With r²SCAN+U, we obtain for CuTa2O6 (P21/c) a shear elastic modulus of 71.2 GPa and an elastic modulus of 190 GPa.